Al3Cu2 (space group #164) was studied in GGA-PBEsol, where its average DOS within approximately ±0.4 eV of the Fermi level equals 0.261 states/eV per atom.
Platinum replacing iridium (10-fold site) in SnIrZr (space group #190) (on 1 of 12 sublattice sites) was studied in HSE06 hybrid DFT, where its average DOS within approximately ±0.4 eV of the Fermi level equals 0.259 states/eV per atom.
NbCs2ClI5 (space group #107) was studied in HSE06 hybrid DFT, where its average DOS within approximately ±0.4 eV of the Fermi level equals 0.337 states/eV per atom.
Al2CoRu (space group #65) was studied in SG4, where its average DOS within approximately ±0.4 eV of the Fermi level equals 0.623 states/eV per atom, its G_H equals 119.7 GPa, its polycrystalline Young's modulus (Hill) equals 300.1 GPa, its elastic stiffness constant C11 equals 325.6 GPa, its elastic stiffness constant C12 equals 132.4 GPa and its elastic stiffness constant C13 equals 143.2 GPa.
SnAlV6 (space group #200) was studied in r2SCAN+SOC, where its average DOS within approximately ±0.4 eV of the Fermi level equals 1.361 states/eV per atom.
Within vdW-DF-cx, iridium replacing ruthenium in InRuNb6 (space group #200) (on 1 of 4 sublattice sites) is found to have an average DOS within approximately ±0.4 eV of the Fermi level of 0.840 states/eV per atom.
Within r2SCAN meta-GGA, arsenic replacing tellurium (next to 2 Re and 1 Sn) in SnRe3S4Te4 (space group #160) (on 1 of 16 sublattice sites) is found to have an average DOS within approximately ±0.4 eV of the Fermi level of 0.388 states/eV per atom.
Within r2SCAN meta-GGA, SnAg4Se5 (space group #87) is found to have an average DOS within approximately ±0.4 eV of the Fermi level of 0.419 states/eV per atom.
Within r2SCAN-L, nitrogen replacing oxygen (next to 2 V and 1 W) in VWO4 (space group #109) (x_N = 4.17%) is found to have an average DOS within approximately ±0.4 eV of the Fermi level of 0.380 states/eV per atom.
Bismuth replacing tin (site 2 of 2) in Sn3Mg (space group #139) (on 1 of 24 sublattice sites) was studied in DFT-LDA, where its average DOS within approximately ±0.4 eV of the Fermi level equals 0.482 states/eV per atom.
Within GGA-PBEsol, indium replacing palladium (6-fold site) in Zn4Pd13La6 (space group #229) (on 1 of 26 sublattice sites) is found to have an average DOS within approximately ±0.4 eV of the Fermi level of 0.382 states/eV per atom.
Within r2SCAN+D3(BJ)+SOC, arsenic replacing sulfur (site 2 of 3) in SnHfS3Te (space group #156) (on 1 of 12 sublattice sites) is found to have an average DOS within approximately ±0.4 eV of the Fermi level of 0.219 states/eV per atom.
In experiments on MnPt (P4/mmm), the ordered moment is 4.3 μB (for Mn, neutron diffraction). Within HSE12s, CuAu-I-type MnPt (remark: doubtful: the run may have ended in a false, metastable or unconverged electronic or spin state) is found to have an average DOS within approximately ±0.4 eV of the Fermi level of 0.265 states/eV per atom and a largest single-site spin moment (m_max) of 4.418 μ_B.
A neutral native silver interstitial in AgNi3La2Si4 (space group #115) (30-atom supercell) was studied in HSE03, where its average DOS within approximately ±0.4 eV of the Fermi level equals 0.342 states/eV per atom.
Magnesium replacing indium in InTa3 (space group #223) (on 1 of 8 sublattice sites) was studied in GGA-PBEsol, where its average DOS within approximately ±0.4 eV of the Fermi level equals 1.224 states/eV per atom.
A neutral tellurium monovacancy (site 3 of 5) in GaCu4Te5 (space group #8) (30-atom supercell) was studied in r2SCAN meta-GGA, where its average DOS within approximately ±0.4 eV of the Fermi level equals 0.560 states/eV per atom.
A neutral native rhodium interstitial in Al11RhLa (space group #2) (26-atom supercell) was studied in GGA-PBEsol, where its average DOS within approximately ±0.4 eV of the Fermi level equals 0.393 states/eV per atom.
Gold replacing copper (next to 2 Cu and 10 Pd) in Cu3Pd5 (space group #65) (on 1 of 12 sublattice sites) was studied in GGA-PBEsol, where its average DOS within approximately ±0.4 eV of the Fermi level equals 0.956 states/eV per atom.
HfY2P3 (space group #164) was studied in OFR2, where its average DOS within approximately ±0.4 eV of the Fermi level equals 0.255 states/eV per atom.
Within DFT-LDA, a neutral Ge vacancy (site 1 of 3) in Ge7C (space group R3m) (under -1.6% of biaxial strain in the (111) plane, 32-atom cell) is found to have an average DOS within approximately ±0.4 eV of the Fermi level of 0.274 states/eV per atom.
Within GGA-PBEsol, a neutral Au vacancy in Hf4AuGeN2 (space group P-6m2) (32-atom cell) is found to have an average DOS within approximately ±0.4 eV of the Fermi level of 0.432 states/eV per atom.
Within GGA-PBEsol, gold replacing palladium in CsCl-type AlPd (on 1 of 16 sublattice sites) is found to have an average DOS within approximately ±0.4 eV of the Fermi level of 0.328 states/eV per atom.
Within r2SCAN meta-GGA, UCe3B3C5 (space group #25) is found to have an average DOS within approximately ±0.4 eV of the Fermi level of 0.732 states/eV per atom.
Within GGA-PBEsol, a neutral aluminum monovacancy (site 1 of 5) in Al9CoMo2 (space group #1) (36-atom supercell) is found to have an average DOS within approximately ±0.4 eV of the Fermi level of 0.522 states/eV per atom.